DFT results

pristine Ru(0001), Si atom (in C3H9Si; bonded to 3 C, and to 3 Ru of the surface) of reacted SiMe3Cl (split into C3H9Si (on Ru) and Cl (on Ru)), coverage 0.99 per nm²; r2SCAN+rVV10 (remark: other products may be lower); min. Si-C bond distance: 1.89 Å; length of the longest silicon–carbon bond: 1.93 Å; minimum adsorbate–substrate bond length d(Si–Ru): 2.46 Å; length of the longest bond from silicon to surface ruthenium: 2.65 Å; perpendicular height above the outermost heavy atom of the adsorbate-free substrate: 2.1 Å
an isolated pair of neutral Zn and Tc atoms, lowest electronic state found, head-on collision, by centre-of-mass energy; scalar-relativistic CCSD(T) (remark: not checked against measurements); minimum internuclear distance at a collision energy of 1 eV: 2.126 Å; minimum internuclear distance at a collision energy of 3 eV: 1.887 Å; minimum internuclear distance at a collision energy of 10 eV: 1.609 Å; minimum internuclear distance at a collision energy of 30 eV: 1.349 Å; minimum internuclear distance at a collision energy of 100 eV: 1.066 Å; minimum internuclear distance at a collision energy of 300 eV: 0.827 Å
Ga2O3 in the amorphous state, O atom (bonded to 3 Ga; 3.30 Å from the defect) at an O vacancy (charge +2; the missing O was bonded to 3 Ga; nearest metals Ga at 2.2 Å, Ga at 2.3 Å, Ga at 2.7 Å, Ga at 3.3 Å and Ga at 3.8 Å); HSE06 on r2SCAN geometries (remark: such values missed their lab check; a learned potential made the glass); ¹⁷O NMR quadrupolar coupling parameter C_Q: 5.74 MHz
a-In–Ga–Zn–O with cation ratio In:Ga:Zn = 1:2:1, Zn atom (neighbours O at 1.95, 2.03 and 2.04 Å; H at 1.73 Å; nearest metal Zn at 2.81 Å; 1.73 Å from the defect) at an O vacancy holding one H (charge 0; as H on metal; the missing O was bonded to 1 In and 2 Zn; nearest metals Zn at 1.8 Å, Zn at 1.8 Å, In at 2.6 Å, Ga at 3.3 Å and Ga at 3.7 Å); DFT-r2SCAN (remark: not checked against measurements; a learned potential made the glass; the isotropic part lacks core polarization; this form is never the stable one in HSE06); isotropic HFCC of ⁶⁷Zn: -10.3 MHz; principal ⁶⁷Zn hyperfine coupling constant of smallest magnitude: -8.4 MHz; intermediate-magnitude ⁶⁷Zn A-tensor principal component: -10.7 MHz; largest-magnitude ⁶⁷Zn A-tensor principal component: -11.9 MHz
H2O on the (111) surface of nickel; rev-vdW-DF2; d_min(O–Ni), adsorbate O to surface Ni: 2.13 Å; length of the O–H bond in the adsorbed state: 0.98 Å
a (111) superlattice of perovskite SrTiO3 and SrZrO3, 1 and 3 cation planes in turn, stress-free, space group P21/c, pseudocubic axes a ≤ b ≤ c; r2SCAN+rVV10 (remark: this method missed its lab check; omits the quantum motion that keeps real SrTiO3 non-polar); frequency of the a-polarised soft phonon: 120 cm^-1; polar soft-mode frequency ωSM along b: 194 cm^-1; soft TO mode frequency for E ∥ c: 194 cm^-1; relative weight of the soft mode in the phonon part of the permittivity (E ∥ a): 0.28; relative contribution of the soft mode to the lattice dielectric constant along b: 0.20; fractional soft-mode contribution to ε_ion along c: 0.20
homogeneous gas reaction in which MoOF4 and Si2H6 swap ligands to yield MoH(O)F3 and SiH3SiH2F; CCSD(T)//ωB97X-D3(BJ) (ωB97X-V for some structures) (remark: not checked against measurements; its basis overbinds saddles with such heavy atoms, so the barrier is probably too low); enthalpy of activation at 298 K (singlet pathway, from separated reactants): 72.7 kJ/mol
a-SiO2 with an OH site density of 4.1 sites/nm², reaction O-[C3H9Si]* + MoOCl4 → O-MoOCl3* + [C3H9Si]Cl at a full inhibitor layer of (dimethylamino)trimethylsilane (bound by SiMe3(NMe2) + H* → SiC3H9* + C2H7N; 2.8 per nm²), less one molecule per cell,, 1.45 nm² cell, gas at 10 Pa; transition-state theory on optB88-vdW//r2SCAN+rVV10 (remark: not checked against measurements; from a constrained structure, not a true saddle; one patch of a glass that a learned potential made; the slab has a lower form; with estimated vibrations); log₁₀ of the net reaction rate per surface site (s⁻¹) at 250 °C, side reactions ignored: -12.1; log₁₀ of the net reaction rate per surface site (s⁻¹) at 400 °C, side reactions ignored: -9.5; log₁₀ of the net reaction rate per surface site (s⁻¹) at 550 °C, side reactions ignored: -7.8
beta-Si3N4 [#176], carbon incorporated on the nitrogen sublattice, 2c (on the threefold axis) N site, charge -1, no free-carrier scattering, 1e20 defects/cm³; PBEsol (partly with r2SCAN force constants) + T-matrix and Boltzmann transport (remark: the same calculation in r2SCAN missed its lab check on dopants that give free carriers; the defect's scattering is probably a little low; the change in the bonds probably reaches beyond the atoms calculated; this method makes the pure crystal's conductivity far too high); lattice thermal conductivity perpendicular to the c axis at 300 K: 101 W/m·K; c-axis lattice thermal conductivity κL at 300 K: 224 W/m·K
ordered Hf0.5Zr0.5O2 [#7], cobalt incorporated on the hafnium sublattice, net spin 3 μB at charge -2 and 2 μB at charge -3; HISS + one-dimensional multiphonon theory with HSE06 coupling (remark: a lower electronic state was found; other routes probably dominate; such values missed their lab check badly, and real capture can be far faster); electron capture cross section by direct multiphonon emission at 300 K for the defect in charge state -2: 2.6e-23 cm²
[RuF(OH)3(H2O)2] (solvent: water), octahedral, triplet; ωB97M-V/SMD//B3LYP-D4 with 12 explicit outer waters; net IAO charge on the outer-sphere waters: 0.08 e
Σ3 (110) twist grain boundary in diamond-cubic Si; DFT-PBEsol (remark: not checked against measurements); grain boundary formation energy: 0.631 J/m2
bare Mo(110) surface, reaction [CH3S]* + MoCl5 → Cl* + [CH3S]MoCl4 at a full inhibitor layer of methanethiol (bound by MeSH → CH3S* + ½ H2; 7.8 per nm²), 1.54 nm² cell, gas at 10 Pa; transition-state theory on optB88-vdW//r2SCAN+rVV10 (remark: not checked against measurements; each molecule is taken to wait as the bound ion; from a constrained structure, not a true saddle; the adsorbed precursor is ionized, so this holds only at about one per cell; with estimated vibrations); Arrhenius activation energy of the reaction from the adsorbed state at 400 °C: 2.14 eV; log10 of the forward rate constant from the adsorbed state (s⁻¹) at 400 °C: -4.1
4H-SiC, aluminum incorporated on the silicon sublattice, 4H polytype, charge -1, on the Si site with 4 C at 1.89 to 1.90 Å, atom: C with 3 Si at 1.85 Å and 1 Al at 1.97 Å, 2.0 Å from the defect; DFT-r2SCAN; C Bader charge q (ground state): -2.79 e; defect-induced change in the Bader charge on carbon: -0.06 e
tetragonal (P42/nmc) ZrO2 doped with 12.5 at.% Ti (cation basis), clamped to the polar phase's (111) plane at -2% biaxial strain, in its own lowest orientation, one quasi-random Zr28Ti4O64 cell; DFT-r2SCAN (remark: not checked against measurements; the tetragonal cell is distorted, and is tetragonal only on average); pseudocubic short-axis length: 5.058 Å; intermediate-length cell edge in the pseudocubic setting: 5.066 Å; pseudocubic long-axis length: 5.252 Å
vacant O site near the boundary between non-crystalline Al2O3 and non-crystalline In3GaZn2O8, 0.4 Å into the amorphous Al2O3 from interface 2, at a site bonded to 2 Al + 2 Zn; DFT-HSE06 (remark: one site in one model); net magnetic moment (spin only) in charge state +1: 1 Bohr magnetons; closest Al···Zn approach across the vacancy at charge state +1: 3.08 Å; Hirshfeld spin on the main spin-bearing atom, Al, q = +1: 0.34 Bohr magnetons